Calculated properties

## Pa<sub>3</sub>Sb<sub>4</sub> (I-43d, No. 220)
DFT (PBEsol) results
computed band gap: 0.00 eV